DFT results

1. W₂CoB₂ (space group #127): DFT-r2SCAN density 14.52 g/cm³, energy above competing phases 102 meV/atom, cohesive energy 6.93 eV/atom, states at Fermi level 0.52 per eV per atom
2. Li4TeO5 (space group P-1): DFT-r2SCAN density 4.29 g/cm³, cohesive energy 4.19 eV/atom
3. AgAuF9 (space group P1): DFT-PBE density 4.20 g/cm³, energy above competing phases 56 meV/atom, cohesive energy 2.23 eV/atom
4. cubic perovskite CsCdF3 (space group Pm-3m): r2SCAN+rVV10 density 5.70 g/cm³, energy above competing phases -18 meV/atom, cohesive energy 3.73 eV/atom [measured: density = 5.639 g/cm³ (perovskite (cubic), 298 K, X-ray)]
5. Ti₃W₂SiC₄ (space group #194), spin polarization neglected: DFT-PBE density 8.57 g/cm³, cohesive energy 7.37 eV/atom, states at Fermi level 0.41 per eV per atom
6. CuTa₃S₆ (space group #12): DFT-r2SCAN density 6.81 g/cm³, energy above competing phases 27 meV/atom, cohesive energy 5.64 eV/atom, states at Fermi level 0.49 per eV per atom
7. YSc₂SbO₄ (space group #123): DFT-PBE density 4.48 g/cm³, energy above competing phases 250 meV/atom, cohesive energy 6.27 eV/atom, states at Fermi level 0.20 per eV per atom
8. NaSc₂VSe₄ (space group #10): r2SCAN+rVV10 density 4.84 g/cm³, energy above competing phases 92 meV/atom, cohesive energy 4.75 eV/atom, states at Fermi level 0.26 per eV per atom
9. TlSbSe₂ (space group #38): r2SCAN+rVV10 density 7.12 g/cm³, energy above competing phases 52 meV/atom, cohesive energy 2.98 eV/atom
10. RbBiSi₂O₆ (space group #5): DFT-r2SCAN density 4.34 g/cm³, energy above competing phases 130 meV/atom, cohesive energy 5.30 eV/atom
11. Ba2UZrO6 (space group Fm-3m): DFT-r2SCAN density 7.16 g/cm³, energy above competing phases 26 meV/atom, cohesive energy 6.71 eV/atom
12. KOs2O6 (space group C2/m): DFT-PBE density 6.27 g/cm³, energy above competing phases 150 meV/atom, cohesive energy 5.12 eV/atom
13. Si₃O₄(OH)₄ (space group #5): r2SCAN+rVV10 density 2.14 g/cm³, energy above competing phases 37 meV/atom, cohesive energy 5.33 eV/atom
14. CsMgMn₃As₃ (space group #28): r2SCAN+rVV10 density 4.72 g/cm³, energy above competing phases 15 meV/atom, cohesive energy 3.40 eV/atom
15. KTi₂F₇ (space group #10): r2SCAN+U density 3.34 g/cm³, energy above competing phases 3 meV/atom
16. LuBiHfO₂ (space group #107): DFT-r2SCAN density 11.54 g/cm³, energy above competing phases 58 meV/atom, cohesive energy 6.32 eV/atom, states at Fermi level 0.28 per eV per atom
17. TbSI (space group #29): DFT-PBE density 6.07 g/cm³, energy above competing phases 80 meV/atom [measured: TbSI (hexagonal): density = 5.11 g/cm³ (X-ray density)]
18. Gd₃MnCl (space group #156): DFT-PBE density 6.55 g/cm³, energy above competing phases 29 meV/atom, cohesive energy 3.88 eV/atom, states at Fermi level 0.99 per eV per atom
19. KTlO2 (space group R-3m): r2SCAN+rVV10 density 7.39 g/cm³, energy above competing phases -149 meV/atom, cohesive energy 3.49 eV/atom
20. Bi2NiMnO6 (space group C2/c): r2SCAN+U density 8.87 g/cm³, energy above competing phases 15 meV/atom
21. K₂Cu₃CoO₆ (space group #166): DFT-r2SCAN density 4.04 g/cm³, energy above competing phases 11 meV/atom, cohesive energy 4.06 eV/atom, states at Fermi level 0.46 per eV per atom
22. V₂AlB₆ (space group #191): DFT-r2SCAN density 4.52 g/cm³, cohesive energy 6.06 eV/atom, states at Fermi level 0.31 per eV per atom
23. EuIn (space group Pm-3m): DFT-r2SCAN density 7.25 g/cm³, energy above competing phases 15 meV/atom, cohesive energy 2.88 eV/atom, states at Fermi level 0.90 per eV per atom
24. CoMn₂O₆ (space group #136): r2SCAN+U density 5.42 g/cm³